Compound; Symmetry; Method; Result
Mn2Pd5Pt5; C2/m; r²SCAN; "states at the Fermi level per eV per atom of its element (Mn 3d) 0.21; states at the Fermi level per eV per atom of its element (Pd 4d) 0.78; states at the Fermi level per eV per atom of its element (Pt 5d) 0.92"
MgHfGa6; P4/mmm, no. 123; r²SCAN; "states at the Fermi level per eV per atom of its element (Hf 5d) 0.66; states at the Fermi level per eV per atom of its element (Ga 4s) 0.10; states at the Fermi level per eV per atom of its element (Ga 4p) 0.22"
ZrTi2Zn; P4/mmm, no. 123; r²SCAN; "states at the Fermi level per eV per atom of its element (Zr 4d) 0.82; states at the Fermi level per eV per atom of its element (Ti 3d) 0.90; states at the Fermi level per eV per atom of its element (Zn 3d) 0.017"
Hf2ZrNi2Pd2P4; Pm; r²SCAN; "states at the Fermi level per eV per atom of its element (Hf 5d) 0.23; states at the Fermi level per eV per atom of its element (Zr 4d) 0.35; states at the Fermi level per eV per atom of its element (Ni 3d) 0.22; states at the Fermi level per eV per atom of its element (Pd 4d) 0.087; states at the Fermi level per eV per atom of its element (P 3p) 0.075"
D022 tantalum trialuminide; -; r²SCAN; "states at the Fermi level per eV per atom of its element (Ta 5d) 0.51; states at the Fermi level per eV per atom of its element (Al 3p) 0.026"
Hf4Ta2Ga3C3; C2/c, no. 15; r²SCAN; "states at the Fermi level per eV per atom of its element (Hf 5d) 0.43; states at the Fermi level per eV per atom of its element (Ta 5d) 0.52; states at the Fermi level per eV per atom of its element (Ga 4s) 0.014; states at the Fermi level per eV per atom of its element (Ga 4p) 0.13; states at the Fermi level per eV per atom of its element (C 2p) 0.036"
SrAgAl4; Cmcm, no. 63; r²SCAN; "states at the Fermi level per eV per atom of its element (Sr 4d) 0.30; states at the Fermi level per eV per atom of its element (Ag 4d) 0.035; states at the Fermi level per eV per atom of its element (Al 3p) 0.19"
Ca2RuAuN; P4/mmm, no. 123; r²SCAN; "states at the Fermi level per eV per atom of its element (Ca 3d) 0.23; states at the Fermi level per eV per atom of its element (Ru 4d) 0.69; states at the Fermi level per eV per atom of its element (Au 5d) 0.044; states at the Fermi level per eV per atom of its element (N 2p) 0.18"
Sc3IrB7; Cmcm, no. 63; r²SCAN; "states at the Fermi level per eV per atom of its element (Sc 3d) 0.48; states at the Fermi level per eV per atom of its element (Ir 5d) 0.36; states at the Fermi level per eV per atom of its element (B 2p) 0.075"
Gd4Ni13C4; Cmmm, no. 65; r²SCAN; "states at the Fermi level per eV per atom of its element (Gd 5d) 0.21; states at the Fermi level per eV per atom of its element (Gd 4f) 0.014; states at the Fermi level per eV per atom of its element (Ni 3d) 0.43; states at the Fermi level per eV per atom of its element (C 2p) 0.20"
Mg5Zn; P4/mmm; r²SCAN; states at the Fermi level per eV per atom of its element (Zn 3d) 0.005
Y4FeAu; C2/c, no. 15; r²SCAN; "states at the Fermi level per eV per atom of its element (Y 4d) 0.72; states at the Fermi level per eV per atom of its element (Fe 3d) 0.65; states at the Fermi level per eV per atom of its element (Au 5d) 0.061"
Zr6FeZn2; P-62m; r²SCAN; "states at the Fermi level per eV per atom of its element (Zr 4d) 1.15; states at the Fermi level per eV per atom of its element (Fe 3d) 0.81; states at the Fermi level per eV per atom of its element (Zn 3d) 0.027"
Ti2VNi; P4/mmm, no. 123; r²SCAN; "states at the Fermi level per eV per atom of its element (Ti 3d) 1.05; states at the Fermi level per eV per atom of its element (V 3d) 0.90; states at the Fermi level per eV per atom of its element (Ni 3d) 0.53"
FePt6Ag; P4/mmm, no. 123; r²SCAN; "states at the Fermi level per eV per atom of its element (Fe 3d) 0.37; states at the Fermi level per eV per atom of its element (Pt 5d) 0.84; states at the Fermi level per eV per atom of its element (Ag 4d) 0.15"
Co2Rh2Ir3; C2/m, no. 12; r²SCAN; "states at the Fermi level per eV per atom of its element (Co 3d) 1.15; states at the Fermi level per eV per atom of its element (Rh 4d) 0.86; states at the Fermi level per eV per atom of its element (Ir 5d) 0.88"
LaCuGa11; C2/m, no. 12; r²SCAN; "states at the Fermi level per eV per atom of its element (La 5d) 0.57; states at the Fermi level per eV per atom of its element (La 4f) 0.20; states at the Fermi level per eV per atom of its element (Cu 3d) 0.11; states at the Fermi level per eV per atom of its element (Ga 4s) 0.11; states at the Fermi level per eV per atom of its element (Ga 4p) 0.25"
SrIr2Zn5; Immm, no. 71; r²SCAN; "states at the Fermi level per eV per atom of its element (Sr 4d) 0.47; states at the Fermi level per eV per atom of its element (Ir 5d) 0.41; states at the Fermi level per eV per atom of its element (Zn 3d) 0.010"
ScPd9Ag2; P4/mmm, no. 123; r²SCAN; "states at the Fermi level per eV per atom of its element (Sc 3d) 0.18; states at the Fermi level per eV per atom of its element (Pd 4d) 0.99; states at the Fermi level per eV per atom of its element (Ag 4d) 0.063"
Tb2Co3Si5; C2/c, no. 15; r²SCAN; "states at the Fermi level per eV per atom of its element (Tb 5d) 0.32; states at the Fermi level per eV per atom of its element (Co 3d) 0.53; states at the Fermi level per eV per atom of its element (Si 3p) 0.14"
Sc4Ru3Au; P4/mmm, no. 123; r²SCAN; "states at the Fermi level per eV per atom of its element (Sc 3d) 0.35; states at the Fermi level per eV per atom of its element (Ru 4d) 0.28; states at the Fermi level per eV per atom of its element (Au 5d) 0.096"
BaIr4Ge6; Fmm2, no. 42; r²SCAN; "states at the Fermi level per eV per atom of its element (Ba 5d) 0.090; states at the Fermi level per eV per atom of its element (Ir 5d) 0.16; states at the Fermi level per eV per atom of its element (Ge 4s) 0.012; states at the Fermi level per eV per atom of its element (Ge 4p) 0.13"
Ca3IrGa3Ge2; P-62m; r²SCAN; "states at the Fermi level per eV per atom of its element (Ca 3d) 0.48; states at the Fermi level per eV per atom of its element (Ir 5d) 0.64; states at the Fermi level per eV per atom of its element (Ga 4s) 0.073; states at the Fermi level per eV per atom of its element (Ga 4p) 0.65; states at the Fermi level per eV per atom of its element (Ge 4s) 0.020; states at the Fermi level per eV per atom of its element (Ge 4p) 0.53"
RbAu2Tl2; C2/m, no. 12; r²SCAN; "states at the Fermi level per eV per atom of its element (Au 5d) 0.070; states at the Fermi level per eV per atom of its element (Tl 6s) 0.073; states at the Fermi level per eV per atom of its element (Tl 6p) 0.68"